Computed values

With DFT (LDA), we obtain for As2Ga5N3 (space group C2, #5) a direction-averaged hole mass mh (harmonic mean) of 0.127 m_e.